Compound; Symmetry; Theory; ΔE(VB1–VB2) [eV]
Cs3NaRe6(CN)6S8; Pmna; r²SCAN; 0.00
C15H10ClFO3S; No. 2; r2SCAN+rVV10; 0.10
Sr3MoO6; C2/m; r²SCAN; 0.11
NaZnP; P4/nmm; r²SCAN; 0.00
La3AcO4Cl4; Pmm2; r²SCAN; 0.00
BaZnPF; P4/nmm; r²SCAN; 0.00
PbMg3Cl8; No. 166; r2SCAN+rVV10; 1.04
C10H6B2N4F4; No. 12; r2SCAN+rVV10; 0.22
Bi2CuSbSe5; No. 36; r2SCAN+rVV10; 0.00
SrDyAgSe3; No. 11; r2SCAN+rVV10; 0.21
γ-CaCl2·4H2O; -; r2SCAN+rVV10; 0.00
Ca(AsF6)(BF4); No. 62; r²SCAN; 0.00